## vertical GeH/InSe heterostructure of monolayers
r2SCAN+rVV10 results
interlayer adhesion energy: 7.88 meV Å⁻²
interlayer spacing: 2.73 Å
dipole-induced potential step at the interface: -0.00149 eV

## film of tetragonal SrNb4O6(001) on TiSi2(010) [Fddd]
r2SCAN+rVV10 results
work of separation (WoS): 1.28 J m-2
minimum interfacial distance: 1.78 Å
contact potential difference Φ(SrNb4O6) − Φ(TiSi2): -2.56 eV

## film of hexagonal Mg(0001) on TaN(10-11) [P-6m2], lattice match 2
r2SCAN+rVV10 results
work of separation (WoS): 2.56 J m-2
minimum interfacial distance: 2.58 Å
contact potential difference Φ(Mg) − Φ(TaN): -0.428 eV

## film of Ir3Sb on amorphous Al2O3
r²SCAN results
remark: a learned potential made the glass
work function of the separated electrode: 4.52 eV
unrelaxed W_ad: 0.323 J m-2

## P4/mmm PdHg(101) on I-42m Cu2CdGeSe4(001)
r2SCAN+rVV10 results
minimum interfacial distance: 2.61 Å
interfacial dipole shift: 0.301 eV

## rhombohedral Ba3V2O8(01-12) on a tetragonal BaTiO3(110) substrate
r2SCAN+rVV10 with HSE06 band edges results
E_v(Ba3V2O8) - E_v(BaTiO3): -0.340 eV
E_c(Ba3V2O8) - E_c(BaTiO3): 1.72 eV

## 1L SnO/Pt3Sn(111)
r2SCAN+rVV10 results
work per unit area to rigidly separate the interface: 1.92 J m-2
interfacial spacing: 2.41 Å
contact work function: 5.27 eV
change in E_vac after adding the 2D layer: -1.57 eV

## InAs/Al0.75Ga0.25Sb on GaSb(001)
HSE06 + SOC results
E_c(Al0.75Ga0.25Sb) - E_c(InAs): 1.39 eV
E_v(InAs) - E_v(Al0.75Ga0.25Sb): -0.300 eV
calculated energy gap of InAs: 0.263 eV
calculated energy gap of Al0.75Ga0.25Sb: 1.35 eV